Calculated properties

Hf3TiO8 [Pm], Nb substituting for Hf (site 3 of 3), 1 in 12 | r2SCAN meta-GGA | net magnetic moment of the simulation cell (spin only): 1 μ_B | largest local spin magnetic moment μ_spin: 0.486 μ_B
Co3C2Se2O10 [C2/m, monoclinic], neutral Co antisite on the Se site, 34-atom supercell | TM | net magnetic moment of the simulation cell (spin only): 19 μ_B | largest local spin magnetic moment μ_spin: 2.664 μ_B
α-manganese(III) oxide [Ia-3, cubic], neutral vacancy on the Mn sublattice (site 1 of 2), 40-atom supercell | r²SCAN+rVV10 | net magnetic moment of the simulation cell (spin only): 57 μ_B | largest local spin magnetic moment μ_spin: 3.465 μ_B
2H-chromium disulfide, neutral vacancy on the S sublattice, 24-atom supercell | r²SCAN-L (remark: doubtful) | net magnetic moment of the simulation cell (spin only): 4 μ_B | largest local spin magnetic moment μ_spin: 1.675 μ_B
K2Li2RhO4 [C2/m, monoclinic], F incorporated on the O sublattice (3-fold site), 1-in-16 replacement | MS1 | net magnetic moment of the simulation cell (spin only): 3 μ_B | largest local spin magnetic moment μ_spin: 0.582 μ_B
ScNiNO [Pmmm, orthorhombic], neutral vacancy on the O sublattice, 32-atom supercell | r²SCAN+rVV10 | net magnetic moment of the simulation cell (spin only): 0.000 μ_B | largest local spin magnetic moment μ_spin: 1.533 μ_B
Rb3OI [P6_3/mmc, hexagonal], S incorporated on the I sublattice, 1-in-6 replacement | HSE06 hybrid DFT | net magnetic moment of the simulation cell (spin only): 1 μ_B | largest local spin magnetic moment μ_spin: 0.188 μ_B
CdCN2 [R-3m], Pt substituting for Cd, 1 in 16 | AM05 | net magnetic moment of the simulation cell (spin only): 1.998 μ_B | largest local spin magnetic moment μ_spin: 1.088 μ_B
CoCuAl4 [P3m1, trigonal], neutral vacancy on the Al sublattice (next to 12 Al), 24-atom supercell | DFT (PBEsol) (remark: doubtful) | net magnetic moment of the simulation cell (spin only): 2.632 μ_B
chalcopyrite CuAlSe2 [I-42d], Ru substituting for Cu, 1 in 8 | r²SCAN+D3(BJ) | net magnetic moment of the simulation cell (spin only): 3 μ_B | largest local spin magnetic moment μ_spin: 2.025 μ_B
A-lanthanum oxide, Pb incorporated on the La sublattice, 1-in-18 replacement | DFT (PBEsol) | net magnetic moment of the simulation cell (spin only): 0.999 μ_B | largest local spin magnetic moment μ_spin: 0.202 μ_B
ZrTiS4 [C2/m, monoclinic], Br incorporated on the S sublattice (next to 2 Ti and 1 Zr), 1-in-24 replacement | rVV10 (remark: doubtful) | net magnetic moment of the simulation cell (spin only): 0.416 μ_B | largest local spin magnetic moment μ_spin: 0.107 μ_B
In3PAs2 [P2_1, monoclinic], neutral vacancy on the As sublattice (site 2 of 2), 24-atom supercell | r2SCAN meta-GGA (remark: doubtful: the moment doesn't fit the electron count, so bands are partly filled on this k-mesh) | net magnetic moment of the simulation cell (spin only): 0.667 μ_B | largest local spin magnetic moment μ_spin: 0.105 μ_B
Y2ScAlN4 [I-4, tetragonal], O incorporated on the N sublattice, with 6.25% oxygen | DFT-LDA (remark: doubtful) | net magnetic moment of the simulation cell (spin only): 0.116 μ_B | largest local spin magnetic moment μ_spin: 0.004 μ_B
monoclinic indium tantalate, C incorporated on the O sublattice (next to 1 In and 2 Ta), 1-in-16 replacement | BLYP | net magnetic moment of the simulation cell (spin only): 1.999 μ_B | largest local spin magnetic moment μ_spin: 0.764 μ_B
FeMn2S4 [Cm, monoclinic], neutral vacancy on the S sublattice (site 3 of 3), 28-atom supercell | HISS | net magnetic moment of the simulation cell (spin only): 5.139 μ_B | largest local spin magnetic moment μ_spin: 4.308 μ_B
Ga5AlP6 [Pmm2, orthorhombic], neutral Al antisite on the P site (site 2 of 4), 24-atom supercell | DFT (PBEsol) (remark: doubtful) | net magnetic moment of the simulation cell (spin only): 0.423 μ_B | largest local spin magnetic moment μ_spin: 0.057 μ_B
Fe2TlSe2 [I4/mmm], Co substituting for Fe, 1 in 10 | r2SCAN meta-GGA | net magnetic moment of the simulation cell (spin only): 33.99 μ_B | largest local spin magnetic moment μ_spin: 3.289 μ_B
Mg2CdZn2O5 [C2, monoclinic], neutral vacancy on the Zn sublattice, 30-atom supercell | DFT (PBEsol) | net magnetic moment of the simulation cell (spin only): 2 μ_B | largest local spin magnetic moment μ_spin: 0.291 μ_B
AgCu2PS4 [Pmn2_1, orthorhombic], C incorporated on the S sublattice (site 1 of 3), 1-in-16 replacement | DFT (PBEsol) (remark: doubtful: the moment doesn't fit the electron count, so bands are partly filled on this k-mesh) | net magnetic moment of the simulation cell (spin only): 1.766 μ_B | largest local spin magnetic moment μ_spin: 0.299 μ_B
Ba6Ni5O15 [R32, rhombohedral], Mg incorporated on the Ni sublattice (site 3 of 3), 1-in-5 replacement | vdW-DF | net magnetic moment of the simulation cell (spin only): 0.000 μ_B | largest local spin magnetic moment μ_spin: 0.001 μ_B
trigonal lithium niobate, Te incorporated on the Li sublattice, 1-in-8 replacement | DFT (PBEsol) (remark: doubtful: the moment doesn't fit the electron count, so bands are partly filled on this k-mesh) | net magnetic moment of the simulation cell (spin only): 1.741 μ_B | largest local spin magnetic moment μ_spin: 0.207 μ_B
RbGeSbBr6 [P312], neutral Rb interstitial, 27-atom cell | WC | net magnetic moment of the simulation cell (spin only): 1 μ_B
CsKIn2I4 [P2/m, monoclinic], neutral vacancy on the I sublattice (next to 1 Cs, 3 In and 2 K), 32-atom supercell | r2SCAN meta-GGA | net magnetic moment of the simulation cell (spin only): 1 μ_B | largest local spin magnetic moment μ_spin: 0.157 μ_B